First-principles data

formula; symmetry; system; functional; remark; result
unsupported (111) nanosheet comprising 5 cationic layers of orthorhombic Pca21-ZrO2; -; c is the polar axis, positive surface N-doped and negative surface F-doped, each on 1 of its O sites per 46 Å² cell; one-shot HSE06 on r2SCAN+rVV10 orbitals and geometries; "not checked against measurements; the k-mesh can miss a band edge"; "IE (positive polar face) 7.32 eV; ionization potential of the negatively polarized surface 7.63 eV; electron affinity E_vac − E_C on the side with positive bound polarization charge 2.06 eV; E_vac − E_CBM at the negative polar face 2.37 eV; calculated E_g (counting any surface states) 5.27 eV"
wurtzite GaN with Gd on 8.33% of the cation sites; -; (0001) film at +3% biaxial strain, one quasi-random Ga44Gd4N48 cell, lowest unconstrained path found for polarization reversal in 48 formula units; DFT (r2SCAN); not checked against measurements; polarization switching barrier 82.2 meV per formula unit
rutile MgF2; P42/mnm; P on F's site; DFT (r2SCAN); the spin is unsure; "no. of unpaired electrons for defect charge -2 0.0; P site-projected magnetic moment inside the PAW augmentation sphere, defect charge +3 0.42 Bohr magnetons; P site-projected magnetic moment inside the PAW augmentation sphere, defect charge +1 0.41 Bohr magnetons; P site-projected magnetic moment inside the PAW augmentation sphere, defect charge 0 0.79 Bohr magnetons; P site-projected magnetic moment inside the PAW augmentation sphere, defect charge -1 0.36 Bohr magnetons"
Al(CH3CH(CH2)CH3)2Br adsorbed on Al-terminated γ-TiAl(110); -; -; r2SCAN+rVV10//rev-vdW-DF2; "the same calculation in rev-vdW-DF2 missed its lab check on binding energies; some starts fell apart, so it may be short-lived; the slab's lower magnetic state isn't used"; "harmonic-oscillator adsorption free energy at 10 Pa, 200 °C -0.19 eV; harmonic-oscillator adsorption free energy at 10 Pa, 300 °C 0.11 eV; harmonic-oscillator adsorption free energy at 10 Pa, 400 °C 0.42 eV"
Al(Me-amd)(C2H5)2 adsorbed on Al/Rh-terminated RhAl(110); -; Me-amd: N,N'-dimethylacetamidinate; r2SCAN+rVV10//rev-vdW-DF2; the same calculation in rev-vdW-DF2 missed its lab check on binding energies; "harmonic-oscillator adsorption free energy at 10 Pa, 200 °C -0.36 eV; harmonic-oscillator adsorption free energy at 10 Pa, 300 °C -0.01 eV; harmonic-oscillator adsorption free energy at 10 Pa, 400 °C 0.33 eV"
CHCCHC(a) → CCHCC(a) + H(a) on the Co(0001) facet; -; -; harmonic transition-state theory on r2SCAN+rVV10//rev-vdW-DF2; "the same calculation in rev-vdW-DF2 missed its lab check on barriers; its magnetic state may differ from rev-vdW-DF2's"; "log₁₀ of the forward rate constant k_f (s⁻¹) at 200 °C 0.9; log₁₀ of the forward rate constant k_f (s⁻¹) at 300 °C 3.1; log₁₀ of the forward rate constant k_f (s⁻¹) at 400 °C 4.7; base-10 logarithm of the per-site reverse rate constant in s⁻¹ at 300 °C and unit coverages 4.4"
gas-phase dissociation HfCl(NMe2)3 → Hf(NMe2)3 + Cl; -; -; r2SCAN-D4//ωB97X-D3(BJ); not checked against measurements; dissociation energy at 0 K 5.64 eV
clean TiN (100) facet; -; "reaction C4H9S* → C4H9* + S* at a full inhibitor layer of butanethiol (bound by BuSH → C4H9S* + ½ H2; 5.6 per nm²), simulation cell cross-section 1.78 nm²"; transition-state theory on r2SCAN+rVV10; "this method missed its lab check on layers' densities and losses; the loss may only thin the layer; the product can fall back, so it assumes a further step that takes 1 s; the products may lie far above their lowest places"; "log10 of the site-normalized net reaction rate in s⁻¹ at 150 °C, with competing channels neglected -24.2; log10 of the site-normalized net reaction rate in s⁻¹ at 250 °C, with competing channels neglected -19.5; log10 of the site-normalized net reaction rate in s⁻¹ at 350 °C, with competing channels neglected -16.3; log10 of the site-normalized net reaction rate in s⁻¹ at 450 °C, with competing channels neglected -14.0"
gas-phase dissociative ionization e⁻ + HfCp(NMe2)3 → Hf(NMe2)3 + Cp⁺ + 2 e⁻; -; -; r2SCAN-D4//ωB97X-D3(BJ); not checked against measurements; E_th (thermochemical, 0 K) 12.32 eV
isolated neutral Na–Sn diatomic system; -; lab energies for Sn on stationary Na, classical scattering off the repulsive wall of the lowest electronic state found; scalar-relativistic r2SCAN; not checked against measurements; "nuclear stopping cross section per target atom at a projectile energy of 616 eV 606 eV Å²; nuclear stopping cross section per target atom at a projectile energy of 1849 eV 1100 eV Å²; nuclear stopping cross section per target atom at a projectile energy of 6164 eV 1780 eV Å²; nuclear stopping cross section per target atom at a projectile energy of 18491 eV 2520 eV Å²"
a-InGaZnO4 at a low density of 5.24 g/cm³; -; "In atom (bonded to 5 O; to 4 O without the defect; 2.82 Å from the defect) at an O vacancy holding one H (charge +1; as H on metal; the missing O was bonded to 2 In and 2 Zn; nearest metals Zn at 1.7 Å, In at 2.3 Å, Zn at 2.4 Å, In at 2.8 Å and Zn at 4.3 Å)"; DFT (r2SCAN); "not checked against measurements; a learned potential made the glass; includes a lasting rearrangement of the glass; without the cell's charged background, about 0.2 eV higher per unit of positive charge; with the core hole its sign may differ"; "In 1s XPS binding energy shift (initial-state approximation) referenced to the mean of all In sites in the defect-free film 0.20 eV; In 1s BE shift (initial state only, same atom, defective minus pristine) -0.92 eV"
amorphous InGaO_x (In/Ga = 1/5); -; "Ga atom (bonded to 4 O; 2.29 Å from the defect) at interstitial H (charge +1; as a hydroxyl; nearest metals Ga at 2.3 Å, Ga at 2.4 Å, Ga at 2.5 Å, Ga at 2.8 Å and Ga at 3.4 Å)"; DFT (r2SCAN); "not checked against measurements; a learned potential made the glass; includes a lasting rearrangement of the glass; without the cell's charged background, about 0.2 eV higher per unit of positive charge; with the core hole its sign may differ"; "Ga 1s XPS binding energy shift (initial-state approximation) referenced to the mean of all Ga sites in the defect-free film -0.01 eV; Ga 1s BE shift (initial state only, same atom, defective minus pristine) -0.10 eV"
diamond cubic Si; Fd-3m; substitutional gallium neighboring the carbon interstitial, total spin moment of 1 μB in the 0 charge state and 0 μB in the -1 charge state, with a metastable structure in the 0 charge state; HISS; such values missed their lab check; "emission linewidth at 0 K for electron capture by the 0 charge state 0.15 eV; emission bandwidth at 0 K for hole capture by a center of charge -1 0.15 eV"
the gas-phase dissociation IrH3 → IrH2 + H; -; -; r2SCAN-D4//ωB97X-D3(BJ); not checked against measurements; dissociation energy at 0 K 3.20 eV
the reaction SiF3CH3* → CH3* + SiF3* on Ni-terminated δ-Ni2Si(100) (axes b < a < c); -; -; RPBE//rev-vdW-DF2; not checked against measurements; surface reaction energy ΔE, each adsorbate in its own cell 0.09 eV
Si3Ge:Ga (P-4m2, [Ga] = 7.5×10²⁰ cm⁻³, 6.25% of Ge sites); -; ordered alloy, periodic dopants in charge state q = 0, undoped lattice parameters from r2SCAN, w/o SOC; TASK on r2SCAN geometries; the same calculation in HSE06 missed its lab check; "m_opt (pristine host, rigid-band model, equal hole density) 0.315 m0; bare plasma energy for the same number of holes in the rigid bands of the undoped host 1.82 eV"